First-principles data

[r2SCAN with semicore states] reduced-density amorphous InGaZnO4 (ρ = 5.53 g cm⁻³), Zn atom (bonded to 4 O at 1.97 to 2.10 Å), defect-free, quenched sample 8 (remark: such values missed their lab check; a learned potential made the glass): ⁶⁷Zn NMR quadrupolar coupling parameter C_Q = 20.7 MHz
[r2SCAN with semicore states] amorphous In-Ga-Zn-O (In:Ga:Zn = 1:3:2), Zn atom (bonded to 5 O at 1.94 to 2.41 Å), defect-free, quenched sample 5 (remark: such values missed their lab check; a learned potential made the glass): ⁶⁷Zn NMR quadrupolar coupling parameter C_Q = 19.8 MHz
[r²SCAN] amorphous In-Ga-Zn-O (In:Ga:Zn = 4:2:3), Zn atom (bonded to 5 O at 2.00 to 2.19 Å), defect-free, quenched sample 1 (remark: such values missed their lab check; a learned potential made the glass): ⁶⁷Zn NMR quadrupolar coupling parameter C_Q = 17.9 MHz, asymmetry parameter of the nuclear quadrupole interaction = 0.52
[r2SCAN with semicore states] amorphous In-Ga-Zn-O (In:Ga:Zn = 2:1:1), Zn atom (bonded to 5 O at 1.97 to 2.09 Å), defect-free, quenched sample 4 (remark: such values missed their lab check; a learned potential made the glass): ⁶⁷Zn NMR quadrupolar coupling parameter C_Q = 21.9 MHz
[LAK on r2SCAN geometries] amorphous In-Ga-Zn-O (In:Ga:Zn = 1:1:4), Zn atom (bonded to 4 O; 2.23 Å from the defect) at interstitial H (charge -1; as a hydroxyl; nearest metals Zn at 2.2 Å, Zn at 2.7 Å, In at 2.7 Å, Zn at 2.7 Å and Zn at 2.8 Å) (remark: such values missed their lab check; a learned potential made the glass; it may ionize in a larger cell; metals trap two of the electrons, and in HSE06 such forms are almost never as stable as charge +1): ⁶⁷Zn NMR quadrupolar coupling parameter C_Q = 34.8 MHz
[r²SCAN] amorphous In-Ga-Zn oxide (In:Ga:Zn = 5:1:3), Zn atom (bonded to 5 O at 1.91 to 2.24 Å), defect-free, quenched sample 2 (remark: such values missed their lab check; a learned potential made the glass): ⁶⁷Zn NMR quadrupolar coupling parameter C_Q = 20.5 MHz, asymmetry parameter of the nuclear quadrupole interaction = 0.66
[LAK on r2SCAN geometries] amorphous Ga-Zn-O with Ga:Zn = 1:1, Zn atom (bonded to 4 O; 3.74 Å from the defect) at interstitial H (charge -1; as H on metal; nearest metals Ga at 1.6 Å, Zn at 2.4 Å, Ga at 3.0 Å, Ga at 3.2 Å and Zn at 3.3 Å) (remark: such values missed their lab check; a learned potential made the glass; usually not the lowest form at this charge): ⁶⁷Zn NMR quadrupolar coupling parameter C_Q = 25.5 MHz
[HSE06 on r2SCAN geometries] amorphous In-Ga-Zn-O (In:Ga:Zn = 3:1:2), Zn atom (bonded to 4 O; 3.82 Å from the defect) at an O vacancy holding one H (charge +1; as H on metal; the missing O was bonded to 2 In, 1 Ga and 1 Zn; nearest metals In at 2.0 Å, In at 2.2 Å, Ga at 2.3 Å, Zn at 2.9 Å and Ga at 3.3 Å) (remark: such values missed their lab check; a learned potential made the glass): ⁶⁷Zn NMR quadrupolar coupling parameter C_Q = -26.2 MHz
[r²SCAN] amorphous In-Ga-Zn-O (In:Ga:Zn = 1:1:2), Zn atom (bonded to 5 O; to 4 O without the defect; 2.65 Å from the defect) at interstitial H (charge +1; as a hydroxyl; nearest metals Zn at 2.5 Å, Zn at 2.6 Å, In at 2.7 Å, In at 2.8 Å and Ga at 2.9 Å) (remark: such values missed their lab check; a learned potential made the glass; includes a lasting rearrangement of the glass): ⁶⁷Zn NMR quadrupolar coupling parameter C_Q = -30.8 MHz, asymmetry parameter of the nuclear quadrupole interaction = 0.58
[HSE06 on r2SCAN geometries] amorphous In-Ga-Zn oxide (In:Ga:Zn = 5:1:6), Zn atom (bonded to 5 O at 2.02 to 2.22 Å), defect-free, quenched sample 2 (remark: such values missed their lab check; a learned potential made the glass): ⁶⁷Zn NMR quadrupolar coupling parameter C_Q = 24.8 MHz
[LAK on r2SCAN geometries] amorphous In-Zn-O with In:Zn = 2:1, Zn atom (bonded to 5 O at 1.96 to 2.35 Å), defect-free, quenched sample 2 (remark: such values missed their lab check; a learned potential made the glass): ⁶⁷Zn NMR quadrupolar coupling parameter C_Q = 12.0 MHz
[r²SCAN] amorphous In-Zn oxide (In:Zn = 1:3), Zn atom (bonded to 4 O; 3.54 Å from the defect) at interstitial H (charge +1; as a hydroxyl; nearest metals Zn at 2.3 Å, Zn at 2.4 Å, Zn at 2.5 Å, Zn at 2.6 Å and Zn at 2.7 Å) (remark: such values missed their lab check; a learned potential made the glass; the sign means little, as η is near 1): ⁶⁷Zn NMR quadrupolar coupling parameter C_Q = 18.6 MHz, asymmetry parameter of the nuclear quadrupole interaction = 0.93